Q: What does r²SCAN give for Y6NiRh intermetallic (No. 26)?
A: The DOS at the Fermi level is 0.94 per eV per atom.

Task: estimate the r²SCAN result for ordered ScMg0.5Zn1.5 (No. 123).
Answer: DOS at the Fermi level 0.53 per eV per atom

Task: estimate the r²SCAN result for Ag3Sc3SnSe8 (R-3m).
Answer: DOS at the Fermi level 0.029 per eV per atom

Task: estimate the r²SCAN result for MoPt9Zn2 (P4/mmm).
Answer: DOS at the Fermi level 0.69 per eV per atom

Q: What does r²SCAN give for Fe3CoGa intermetallic (No. 8)?
A: The DOS at the Fermi level is 0.44 per eV per atom.

Q: What does r²SCAN give for the magnesium tantalum nitride MgTaN2 (No. 141)?
A: The DOS at the Fermi level is 0.20 per eV per atom.

Q: What does r²SCAN give for Ca3Cu3Ga intermetallic (No. 12)?
A: The DOS at the Fermi level is 0.59 per eV per atom.

Task: estimate the r²SCAN result for LaMg2InGe (I4mm).
Answer: DOS at the Fermi level 0.42 per eV per atom

Q: What does r²SCAN give for germanium triphosphide (No. 166)?
A: The DOS at the Fermi level is 0.20 per eV per atom.

Task: estimate the r²SCAN result for YMg2Ga4 intermetallic (No. 15).
Answer: DOS at the Fermi level 0.41 per eV per atom

Task: estimate the r²SCAN result for Ba2PtSn2 intermetallic (No. 12).
Answer: DOS at the Fermi level 0.51 per eV per atom

Q: What does r²SCAN+rVV10 give for the barium aluminum tin sulfide Ba2AlSnS5 (No. 36)?
A: The DOS at the Fermi level is 0.14 per eV per atom.